NiYB2 (Amm2), +1.5% uniaxial strain along [100] by DFT-PBEsol → volume 13.4 Å³ per atom
Al2NP (Pmn2_1), -1% biaxial strain in the (001) plane by PET-MAD-S 1.6 (machine-learned potential) → volume 14.5 Å³ per atom
GeSn2 (P3m1) by GFN1-xTB (tight binding) → volume 30.4 Å³ per atom
SnS2 (P21) by DFT-PBEsol → volume 28.4 Å³ per atom